At the LDA level, CdNiPt<sub>2</sub> (C2/m, no. 12) shows a unit-cell parameter a of 9.057 Å, a lattice parameter b of 2.770 Å, a lattice parameter c of 4.715 Å, a ρ of 16.12 g cm⁻³, a ⟨d<sub>NN</sub>⟩ of 2.656 Å and a conventional unit cell angle β of 102.2 degrees. At the PBEsol level, a substitutional copper impurity at the hafnium site in monoclinic HfO<sub>2</sub> (P2<sub>1</sub>/c, no. 14) (substituted fraction x = 1/8) shows a unit-cell parameter a of 5.089 Å, a lattice parameter b of 5.121 Å, a lattice parameter c of 5.277 Å, a mean dopant-site bond length (CN = 7) of 2.132 Å and a lattice volume change on a per-atom basis of -0.933 %. According to PBEsol, PdCo (R-3m, no. 166) has a unit-cell parameter a of 2.647 Å, a lattice parameter c of 12.68 Å, a ρ of 10.71 g cm⁻³, a ⟨d<sub>NN</sub>⟩ of 2.608 Å and a minimum interatomic distance of 2.608 Å. According to r2SCAN, Zn<sub>2</sub>Cd<sub>4</sub>SSe<sub>5</sub> (P1, no. 1) has a unit-cell parameter a of 4.180 Å, a lattice parameter b of 8.064 Å, a lattice parameter c of 10.01 Å, a ρ of 5.330 g cm⁻³, a ⟨d<sub>NN</sub>⟩ of 2.502 Å and an avg. distance from Zn to its 4 NNs of 2.485 Å. According to r2SCAN, a substitutional phosphorus impurity at the oxygen site (site 1 of 2) in NbRb<sub>3</sub>O<sub>8</sub> (I-42m, no. 121) (substituted fraction x = 1/16) has a unit-cell parameter a of 7.241 Å, a lattice parameter c of 8.119 Å, an average nearest-neighbor distance at the doped site of 1.646 Å and a lattice volume change on a per-atom basis of 5.858 %. At the r2SCAN level, a substitutional tellurium impurity at the antimony site (next to 1 Al and 3 In) in Al<sub>3</sub>In<sub>2</sub>Sb<sub>2</sub>As<sub>3</sub> (Cm, no. 8) (substituted fraction x = 1/6) shows a unit-cell parameter a of 7.439 Å, a lattice parameter b of 4.281 Å, a lattice parameter c of 17.66 Å, a mean dopant-site bond length (CN = 4) of 2.827 Å and a lattice volume change on a per-atom basis of 0.977 %. According to r2SCAN, AuRbIBr<sub>2</sub> (P-1, no. 2) has a unit-cell parameter a of 7.499 Å, a lattice parameter b of 7.697 Å and a lattice parameter c of 8.344 Å. According to PBE, a substitutional zinc impurity at the aluminum site (next to 8 Al, 1 Nb, 1 Ta and 2 Ti) in Al<sub>9</sub>NbTaTi (Fmm2, no. 42) (substituted fraction x = 1/27) has a unit-cell parameter a of 5.439 Å, a lattice parameter b of 8.622 Å, a lattice parameter c of 16.33 Å, a mean dopant-site bond length (CN = 12) of 2.830 Å and a lattice volume change on a per-atom basis of -0.017 %. According to PBEsol, L10 CuNi (P4/mmm, no. 123) has a unit-cell parameter a of 2.465 Å and a lattice parameter c of 3.545 Å. According to PBE, a substitutional rhenium impurity at the tungsten site in Pt<sub>3</sub>W (I4/mmm, no. 139) (20% Re substitution) has a unit-cell parameter a of 3.916 Å, a lattice parameter c of 8.064 Å, a mean dopant-site bond length (CN = 12) of 2.799 Å and a lattice volume change on a per-atom basis of -0.311 %. At the PBE level, hexagonal Fe<sub>2</sub>P shows a unit-cell parameter a of 5.804 Å, a lattice parameter c of 3.428 Å, a ρ of 7.107 g cm⁻³, a ⟨d<sub>NN</sub>⟩ of 2.261 Å and an avg. distance from P to its 9 NNs of 2.346 Å. Experimentally, it has a = 5.87, c = 3.45 Å (C22 type) and a density of 6.85 g/cm³. At the PBEsol level, alpha-Ti (P6<sub>3</sub>/mmc, no. 194) shows a unit-cell parameter a of 2.897 Å, a lattice parameter c of 4.578 Å, a ρ of 4.779 g cm⁻³, a ⟨d<sub>NN</sub>⟩ of 2.835 Å and a minimum interatomic distance of 2.835 Å. As measured, it has a = 2.95, c = 4.684 Å (α, hP2, 298 K) and a density of 4.5 g/cm³ (wire). According to PBEsol, TiHfO<sub>4</sub> (C2/m, no. 12) has a unit-cell parameter a of 10.76 Å, a lattice parameter b of 3.869 Å, a lattice parameter c of 7.725 Å, a ρ of 6.430 g cm⁻³, a ⟨d<sub>NN</sub>⟩ of 1.957 Å and a conventional unit cell angle β of 111.1 degrees. Experimentally, TiHfO4 (Pbcn) has a density of 7.21 g/cm³. According to PBEsol, a thin (010)-oriented layer of MoTi (~9 Å slab cut parallel to the {110} planes of the cubic parent structure) has a unit-cell parameter a of 3.133 Å, a lattice parameter b of 4.246 Å, a ⟨d<sub>NN</sub>⟩ of 2.642 Å and a thickness d from the bottommost to the topmost atom of 6.912 Å. At the PBEsol level, SiO<sub>2</sub> (Pna2<sub>1</sub>, no. 33) shows a unit-cell parameter a of 5.104 Å, a lattice parameter b of 7.069 Å, a lattice parameter c of 5.059 Å, a ρ of 2.186 g cm⁻³, a ⟨d<sub>NN</sub>⟩ of 1.620 Å and a minimum interatomic distance of 1.619 Å. Experimentally, SiO2 (phase not stated) has a density of 2.65 g/cm³ (crystalline). At the r2SCAN level, a substitutional antimony impurity at the germanium site in GeSiO<sub>4</sub> (Cmmm, no. 65) (substituted fraction x = 1/4) shows a unit-cell parameter a of 6.125 Å, a lattice parameter b of 6.252 Å, a lattice parameter c of 2.839 Å, a mean dopant-site bond length (CN = 6) of 2.038 Å and a lattice volume change on a per-atom basis of 5.987 %.